DFT results

Crystal; Symmetry; System; Functional; Result
GaGeNbO6; P4_2nm; -; r2SCAN with the gap of HSE06, with independent particles; "thin-film extinction coefficient (k) at λ = 193 nm 1.49; film n at 193 nm 2.04"
TlYNi2O7(100) surface; Imma; without spin polarization; r2SCAN+U; surface energy per unit area 1.56 J/m2